First-principles data

PBEsol+SOC gives Sc2FeCuCo4C2 (I4/mmm) (remark: doubtful: the cell and its end members may not have kept one structure) an alloy formation enthalpy from the P4/mmm parent compounds ScFeCo$_2$C and ScCuCo$_2$C of -6.141 meV atom⁻¹.